1. rock-salt YN (Fm-3m), +0.8% uniaxial strain along [110]: PET-OMat-S+D3(BJ) (machine-learned potential) (remark: without LO-TO splitting) highest optical phonon frequency at Γ 199 cm-1
2. PbSi2N4 (Pm, #6): GFN1-xTB (tight binding) (remark: without LO-TO splitting) highest optical phonon frequency at Γ 860 cm-1
3. Ga4SbAs2P (P-42m): PET-OMAD-S+D3(BJ) (machine-learned potential) (remark: without LO-TO splitting) highest optical phonon frequency at Γ 337 cm-1
4. Ga4TeSe2S (P3m1, #156): PBE+D3(BJ) (remark: without LO-TO splitting) highest optical phonon frequency at Γ 310 cm-1
5. Co2NiSi6 (P-3m1), -3.6% biaxial strain in the (0001) plane: PBEsol (remark: without LO-TO splitting) highest optical phonon frequency at Γ 410 cm-1
6. Ta3NbC4 (Pm-3m, #221), +2.4% biaxial strain parallel to (001): PBE (remark: without LO-TO splitting) highest optical phonon frequency at Γ 629 cm-1
7. LuIn3O6 (R3): SevenNet-0+D3(BJ) (machine-learned potential) (remark: without LO-TO splitting) highest optical phonon frequency at Γ 577 cm-1
8. Pt3Au (Pm-3m): PBE (remark: without LO-TO splitting) highest optical phonon frequency at Γ 173 cm-1
9. NaGaSeTe (P4mm, #99): MACE-MPA-0 (machine-learned potential) (remark: without LO-TO splitting) highest optical phonon frequency at Γ 135 cm-1
10. AuMn (Pm-3m, #221), constrained to the VMn lattice: SevenNet-l3i5 (machine-learned potential) (remark: without LO-TO splitting) highest optical phonon frequency at Γ 326 cm-1
11. Lu3GaO6 (R3): PBE (remark: without LO-TO splitting) highest optical phonon frequency at Γ 598 cm-1
12. cobalt distannide (I4/mcm, #140), +1.5% biaxial strain parallel to (001): PBEsol (remark: without LO-TO splitting) highest optical phonon frequency at Γ 225 cm-1